[HSE06 on r2SCAN geometries] amorphous InGaZnO4, O atom (bonded to 1 In and 2 Zn; 3.52 Å from the defect) at interstitial H (charge -1; as a hydroxyl; nearest metals Zn at 2.2 Å, Zn at 2.3 Å, Ga at 2.4 Å, In at 2.7 Å and In at 3.0 Å) (remark: such values missed their lab check; a learned potential made the glass; it may ionize in a larger cell; metals trap two of the electrons, and in HSE06 such forms are almost never as stable as charge +1; includes a lasting rearrangement of the glass): C_Q(¹⁷O) = 4.87 MHz
[r2SCAN] amorphous In-Ga-Zn oxide (In:Ga:Zn = 2:1:1), O atom (bonded to 2 In and 1 Ga; 3.47 Å from the defect) at an O vacancy holding one H (charge -1; as H on metal; the missing O was bonded to 2 In and 1 Ga; nearest metals Ga at 1.5 Å, In at 1.7 Å, In at 2.3 Å, Ga at 3.8 Å and In at 3.9 Å) (remark: such values missed their lab check; a learned potential made the glass; metals trap two of the electrons, and in HSE06 such forms are almost never as stable as charge +1): C_Q(¹⁷O) = 5.34 MHz, quadrupolar asymmetry parameter η_Q = 0.52
[LAK on r2SCAN geometries] amorphous In-Zn oxide (In:Zn = 5:1), O atom (bonded to 3 In and 1 Zn; 2.78 Å from the defect) at an O vacancy (charge 0; the missing O was bonded to 3 In and 1 Zn; nearest metals In at 1.8 Å, Zn at 2.4 Å, In at 2.6 Å, In at 2.7 Å and In at 3.0 Å) (remark: such values missed their lab check; a learned potential made the glass; it may ionize in a larger cell): C_Q(¹⁷O) = 3.77 MHz
[r2SCAN] gallium zinc oxide (amorphous, 1 Ga per 2 Zn), O atom (bonded to 4 Zn; 3.12 Å from the defect) at an O vacancy (charge +2; the missing O was bonded to 1 Ga and 3 Zn; nearest metals Ga at 2.1 Å, Zn at 2.2 Å, Zn at 2.4 Å, Zn at 3.1 Å and Zn at 3.1 Å) (remark: such values missed their lab check; a learned potential made the glass): C_Q(¹⁷O) = 3.28 MHz, quadrupolar asymmetry parameter η_Q = 0.47
[HSE06 on r2SCAN geometries] amorphous mixed oxide of indium, gallium and zinc in the atomic proportions 2:1:3, O atom (bonded to 2 In and 1 Ga; 3.75 Å from the defect) at interstitial H (charge -1; as H on metal; nearest metals In at 1.7 Å, Ga at 2.6 Å, Zn at 2.7 Å, Ga at 2.8 Å and Zn at 3.1 Å) (remark: such values missed their lab check; a learned potential made the glass; usually not the lowest form at this charge; includes a lasting rearrangement of the glass): C_Q(¹⁷O) = -5.21 MHz
[r2SCAN] gallium zinc oxide (amorphous, 2 Ga per 1 Zn), O atom (bonded to 1 Ga and 2 Zn; 3.77 Å from the defect) at interstitial H (charge +1; as a hydroxyl; nearest metals Ga at 2.4 Å, Ga at 2.5 Å, Zn at 2.8 Å, Zn at 2.9 Å and Zn at 3.3 Å) (remark: such values missed their lab check; a learned potential made the glass; includes a lasting rearrangement of the glass): C_Q(¹⁷O) = 3.97 MHz, quadrupolar asymmetry parameter η_Q = 0.73
[HSE06 on r2SCAN geometries] indium gallium oxide (amorphous, 1 In per 1 Ga), O atom (bonded to 3 In at 2.03 to 2.07 Å), defect-free, melt-quenched sample 2 (remark: such values missed their lab check; a learned potential made the glass): C_Q(¹⁷O) = 5.63 MHz
[LAK on r2SCAN geometries] amorphous mixed oxide of indium, gallium and zinc in the atomic proportions 1:3:2, O atom (bonded to 1 In, 1 Ga and 1 Zn; 2.95 Å from the defect) (the higher in coupling of 2 such) at an O vacancy holding one H (charge +1; as H on metal; the missing O was bonded to 2 In, 1 Ga and 1 Zn; nearest metals Ga at 1.7 Å, In at 2.1 Å, In at 2.6 Å, Zn at 2.6 Å and Ga at 3.7 Å) (remark: such values missed their lab check; a learned potential made the glass): C_Q(¹⁷O) = 5.60 MHz
[LAK on r2SCAN geometries] amorphous Ga-Zn oxide (Ga:Zn = 5:1), O atom (bonded to 2 Ga and 1 Zn; 3.09 Å from the defect) at an O vacancy holding one H (charge +1; as H on metal; the missing O was bonded to 3 Ga; nearest metals Ga at 1.8 Å, Ga at 2.0 Å, Ga at 2.0 Å, Zn at 3.2 Å and Ga at 3.4 Å) (remark: such values missed their lab check; a learned potential made the glass; includes a lasting rearrangement of the glass): C_Q(¹⁷O) = 4.84 MHz
[r2SCAN] indium gallium oxide (amorphous, 3 In per 1 Ga), O atom (bonded to 3 In; 3.27 Å from the defect) at interstitial H (charge -1; as a hydroxyl; nearest metals In at 2.7 Å, In at 2.7 Å, In at 2.7 Å, Ga at 2.8 Å and In at 3.2 Å) (remark: such values missed their lab check; a learned potential made the glass; metals trap two of the electrons, and in HSE06 such forms are almost never as stable as charge +1; includes a lasting rearrangement of the glass): C_Q(¹⁷O) = -2.17 MHz, quadrupolar asymmetry parameter η_Q = 0.80
[r2SCAN with semicore states] amorphous mixed oxide of indium, gallium and zinc in the atomic proportions 5:1:6, O atom (bonded to 1 In and 3 Zn at 1.88 to 2.19 Å), defect-free, melt-quenched sample 4 (remark: such values missed their lab check; a learned potential made the glass): C_Q(¹⁷O) = -2.80 MHz
[LAK on r2SCAN geometries] amorphous In-Ga-Zn oxide (In:Ga:Zn = 3:1:1), O atom (bonded to 1 In and 2 Ga; 3.92 Å from the defect) at an O vacancy holding one H (charge -1; as H on metal; the missing O was bonded to 2 In and 1 Zn; nearest metals In at 1.6 Å, In at 2.1 Å, In at 2.2 Å, Zn at 2.6 Å and Zn at 3.1 Å) (remark: such values missed their lab check; a learned potential made the glass; it may ionize in a larger cell; metals trap two of the electrons, and in HSE06 such forms are almost never as stable as charge +1): C_Q(¹⁷O) = 3.04 MHz
[r2SCAN] amorphous mixed oxide of indium, gallium and zinc in the atomic proportions 3:1:2, O atom (bonded to 2 In and 1 Zn; to 3 In and 1 Zn without the defect; 3.89 Å from the defect) at interstitial H (charge +1; as a hydroxyl; nearest metals In at 2.6 Å, In at 2.7 Å, In at 2.8 Å, Ga at 2.8 Å and In at 2.9 Å) (remark: such values missed their lab check; a learned potential made the glass): C_Q(¹⁷O) = 4.01 MHz, quadrupolar asymmetry parameter η_Q = 0.26
[r2SCAN with semicore states] amorphous mixed oxide of indium, gallium and zinc in the atomic proportions 1:2:1, O atom (bonded to 2 In and 1 Ga at 1.86 to 2.13 Å) (the higher in coupling of 2 such), defect-free, melt-quenched sample 4 (remark: such values missed their lab check; a learned potential made the glass): C_Q(¹⁷O) = 6.66 MHz
[r2SCAN] indium zinc oxide (amorphous, 1 In per 3 Zn), O atom (bonded to 2 In and 2 Zn; 3.80 Å from the defect) at interstitial H (charge -1; as a hydroxyl; nearest metals Zn at 2.3 Å, Zn at 2.5 Å, Zn at 2.6 Å, In at 2.7 Å and Zn at 3.0 Å) (remark: such values missed their lab check; a learned potential made the glass; it may ionize in a larger cell; metals trap two of the electrons, and in HSE06 such forms are almost never as stable as charge +1): C_Q(¹⁷O) = 3.25 MHz, quadrupolar asymmetry parameter η_Q = 0.80